Calculated properties

## underdense amorphous InGaZnO4 of density 5.24 g/cm³, Ga atom (neighbours O at 1.84, 1.85 and 1.85 Å; nearest metal Ga at 2.77 Å; 1.82 Å from the defect) at an O vacancy (charge +1; the missing O was bonded to 2 Ga and 1 Zn; nearest metals Ga at 1.6 Å, Ga at 1.8 Å, Zn at 2.0 Å, Zn at 3.1 Å and Ga at 3.7 Å)
HSE06 on r2SCAN geometries results
remark: not checked against measurements; a learned potential made the glass; this method's Ga and In couplings were 30 to 70% too small in two measured radicals; the isotropic part lacks core polarization; this form is never the stable one in HSE06
isotropic hyperfine coupling a_iso of gallium-69: 603 MHz
⁶⁹Ga principal hyperfine coupling (smallest in magnitude): 549 MHz
principal value of A(⁶⁹Ga) with the second-largest magnitude: 552 MHz
largest-magnitude ⁶⁹Ga A-tensor principal component: 709 MHz

## isolated system of one neutral hydrogen atom and one neutral magnesium atom, lowest-energy state found, classical scattering from the repulsive branch, as a function of c.m. collision energy
scalar-relativistic CCSD(T) results
remark: not checked against measurements
diffusion cross section at 100 eV: 0.562 Å²
diffusion cross section at 300 eV: 0.204 Å²
diffusion cross section at 1000 eV: 0.0578 Å²

## Mn in place of one Cu atom in the top plane of the Cu(110) surface
BEEF-vdW on rescaled rev-vdW-DF2 geometries results
remark: the same calculation in rev-vdW-DF2 missed its lab check on pure metals
substitutional defect formation energy E_f (μ_Mn from the isolated atom, μ_Cu from the elemental solid): -2.89 eV
segregation energy E_seg with respect to the same type of site at a depth of 3.7 Å (negative if this site is favoured): 0.04 eV

## low-cristobalite SiO2 (101) facet terminated by single silanols at 4.9/nm², C atom (in a molecule with no bond to the surface; bonded to H and 2 C; one of 5 alike) of intact adsorbed SiPh(OMe)3, adsorbed at a surface density of 0.61 × 10¹⁴ per cm²
r2SCAN on r2SCAN+rVV10 geometries results
ground-state Bader charge of C: 0.03 e
q_Bader(C) with the core hole (hole charge included): -1.24 e
ΔN_Bader of the adsorbate (core-hole state minus ground state, overestimates charge transfer): 0.04
highest minus lowest initial-state C 1s core-level shift (CLS) among like atoms: 0.12 eV

## Ru(0001), with a quarter layer of O in hcp hollows (2×2), surface Ru atom (bonded to O and 9 Ru, and to Sn of the adsorbate; 1.1 Å below the adsorbate-free surface's top heavy atom; one of 2 alike) beside reacted Sn(NMe2)4 (split into C6H18N3Sn (on Ru) and C2H6N (on Ru)), coverage 0.99 per nm²
r2SCAN on r2SCAN+rVV10 geometries results
remark: other products may be lower
ground-state Bader charge of Ru: 0.11 e
q_Bader(Ru) with the core hole (hole charge included): -0.19 e

## AlN(0001) with a mixed 3:1 NH2:NH3 termination, one group on every top Al atom, reaction N-H* + Hf(NMe2)4 → N-Hf(NMe2)3* + HNMe2 (Hf(NMe2)4 = tetrakis(dimethylamido)hafnium), at a gas pressure of 10 Pa, in a 1.00 nm² simulation cell
transition-state theory on rev-vdW-DF2//r2SCAN+rVV10 results
remark: this method missed its lab check on sticking probabilities; crowded by its periodic images; includes a surface proton's move; the polar slab has an unscreened field
log10 of the net turnover frequency in s⁻¹ at 150 °C, neglecting competing reactions: -7.3
log10 of the net turnover frequency in s⁻¹ at 250 °C, neglecting competing reactions: -6.7
log10 of the net turnover frequency in s⁻¹ at 350 °C, neglecting competing reactions: -6.3
log10 of the net turnover frequency in s⁻¹ at 450 °C, neglecting competing reactions: -6.0

## dimerized Si(100)-(2×1) slab with one Si–OH and one Si–H bond per dimer (all Si–OH on the same side of the row), band of the Si-O stretch of OH bonded to Si (2 modes per cell) at the reacting site before the step O-H* + HfCl4 → O-HfCl3* + HCl, 1.2 nm² surface cell
DFT (PBEsol) results
remark: not checked against measurements; rough, from few k-points
absolute IR intensity A per cell (E ∥ surface, both directions summed): 160 km/mol

## clean CoSi2(111) surface with Si–Co–Si trilayer termination, C atom (in CH3; bonded to 3 H, and to Si of the surface; one of 2 alike) of reacted AlMe3 (split into CH3Al (on Co and Si) and 2 × CH3 (on Si)), adsorbed at a surface density of 0.91 × 10¹⁴ per cm²
PBEsol ΔSCF on r2SCAN+rVV10 geometries results
remark: not checked against measurements; other products may be lower
C 1s core-level shift (CLS) referenced to C coordinated by 3 H and Al in the free AlMe3 molecule, aligned to the vacuum level by adding the adsorbate-free surface's work function: -0.89 eV

## aqueous conversion of [Ti(HPO4)(OH)3(H2O)2]⁻ (distorted octahedral, singlet, ligand bound by 1 phosphoryl O, protonated at phosphoryl O) to [Ti(HPO4)(OH)3(H2O)]⁻ (octahedral, singlet, ligand bound by 2 phosphoryl O, protonated at phosphoryl O), balanced by liquid water; ligand, in any protonation state: phosphate
PBE0-D3(BJ)/SMD//B3LYP-D4 with no outer waters results
remark: not checked against measurements
change in standard Gibbs free energy at 25 °C: -6.5 kJ/mol

## MoF6(ads) → MoF5(ads) + F(ads) on the Mo(111) surface
r2SCAN+rVV10//rev-vdW-DF2 results
remark: this method puts whole depositions too far uphill
Δ_rE for separately adsorbed species: -2.43 eV

## monoclinic zirconia, interstitial N
HSE06 hybrid DFT results
remark: a lower state may be missing; the host's gap may be too narrow; this method missed its lab check
ε(+3/+2) − E_v: 1.23 eV
E_c − ε(+3/+2): 4.04 eV
ε(+2/+1) − E_v: 2.15 eV
E_c − ε(+2/+1): 3.11 eV
ε(+1/−1) − E_v: 2.56 eV
E_c − ε(+1/−1): 2.70 eV

## zincblende aluminum arsenide, S atom occupying an As lattice site, dopant-favourable growth limit, (Δμ_S, Δμ_As) = (-2.07, -1.25) eV with respect to the elements
r2SCAN with HSE06 band edges + a hydrogenic model with r2SCAN's band mass results
remark: not checked against measurements
defect formation energy of the 0 charge state for E_F at the valence band edge: 1.26 eV

## amorphous HfO2 with 6.7 F per nm², C atom (bonded to H, N and C; one of 2 alike) of intact adsorbed pyridine, coverage 0.84 per nm²
PBEsol ΔSCF on r2SCAN+rVV10 geometries results
remark: its lab check passed, but had no case like this; one small patch, and a learned potential made the glass; the surface is metastable, as it has a lower form
C 1s core-electron binding energy (CEBE) from the adsorbate-free substrate's vacuum level on a scale anchored to one measured line: 291.56 eV

## dissociative electron capture by gaseous CHClBr2 to give CHClBr + Br⁻
r2SCAN-D4//ωB97X-D3(BJ) results
remark: not checked against measurements
minimum energy thermochemically required for the reaction at 0 K: -0.95 eV

## gallium nitride (space group P63mc), growth-type intrinsic stacking fault (I1) on (0001), 2% biaxial tensile strain in the plane
HSE06 on r2SCAN geometries results
remark: not checked against measurements
fault energy per unit area: 41.8 mJ/m²

## otherwise adsorbate-free In0.5Ga0.5As(110) surface, reaction CH3* + H* → CH4(g) (recombinative desorption) at two bonded surface atoms (Ga-CH3 and As-H), 1.46 nm² supercell
r2SCAN+rVV10 results
remark: one random arrangement of the alloy
d(C–H) at the TS (bond formed): 1.60 Å
TS bond length of the Ga–C bond that is cleaved: 2.13 Å
TS bond length of the As–H bond that is cleaved: 1.81 Å
lower limit of the transition-state imaginary frequency: 1108 1/cm

## elementary step *CHNH → *CNH + *H on the Ni/Si-terminated (010) facet of NiSi in the cell setting with b < a < c
harmonic transition-state theory on r2SCAN+rVV10//rev-vdW-DF2 results
remark: the same calculation in rev-vdW-DF2 missed its lab check on barriers
log10 k_f(200 °C) in s⁻¹: 0.4
log10 k_f(300 °C) in s⁻¹: 2.6
log10 k_f(400 °C) in s⁻¹: 4.2
log10 of the reverse rate constant in s⁻¹ at 300 °C, per site at unit coverages: 6.4

## surface reaction MoO2(a) → MoO(a) + O(a) on the Si termination of tetragonal MoSi2(112) in the presence of 12.1 preadsorbed O atoms per nm², supercell area of 1.24 nm²
r2SCAN+rVV10//rev-vdW-DF2 results
remark: the same calculation in rev-vdW-DF2 missed its lab check on clean surfaces' barriers; the surface itself rearranges; the layer rearranges into a higher form than its reference, and a lower one may exist; an adsorbed atom has sunk below the surface; the layer has a lower arrangement that the search missed; may include a further rebuilding of the surface; the products may have a lower form, or attract
reverse E_a relative to isolated adsorbed products: 1.14 eV

## gas-phase dissociative electron attachment e⁻ + TiF2(NMe2)2 → TiF(NMe2)2 + F⁻
B2GP-PLYP-D3(BJ)//ωB97X-D3(BJ) results
remark: not checked against measurements
minimum energy thermochemically required for the reaction at 0 K: 2.86 eV

## isolated system of one neutral carbon atom and one neutral manganese atom, lowest-lying state found, central collision (b = 0), energy in the centre-of-mass frame
scalar-relativistic ωB97M-V results
remark: not checked against measurements
minimum approach distance at an energy of 1 eV: 1.236 Å
minimum approach distance at an energy of 3 eV: 1.175 Å
minimum approach distance at an energy of 10 eV: 1.050 Å
minimum approach distance at an energy of 30 eV: 0.891 Å
minimum approach distance at an energy of 100 eV: 0.699 Å
minimum approach distance at an energy of 300 eV: 0.521 Å

## Hf(MeCp)2Me(OMe) adsorbed on bare W(110), coverage 0.67 per nm², intact
r2SCAN+rVV10 results
remark: this method missed its lab check; partly dissociated, with a bond stretched by over 18%; at best metastable, as a reacted form is lower in r2SCAN+rVV10
E_slab+ads − E_slab − E_ads,free: -2.54 eV

## an O vacancy in amorphous Ga-Zn oxide (Ga:Zn = 1:5), 150-atom sample no. 4, Fermi level at the conduction band minimum, against ½O2
HISS results
remark: a learned potential made the glass; not checked against measurements
formation energy at the most stable site in charge state +2: 4.05 eV
formation energy at the most stable site in charge state 0: 3.22 eV

## gaseous Ir(NO), name: nitrosyliridium
PBE0-D3(BJ)//ωB97X-D3(BJ) results
remark: not checked against measurements
vertical electron affinity EA_v: 1.40 eV
electron affinity (adiabatic): 1.49 eV
vertical detachment energy of the anion: 1.79 eV

## zinc sulfide (space group F-43m), twinned slab bounded by two (111) twin boundaries three interplanar spacings apart, both boundaries taken together
HSE06 on r2SCAN geometries results
remark: not checked against measurements
fault energy per unit area: 5.0 mJ/m²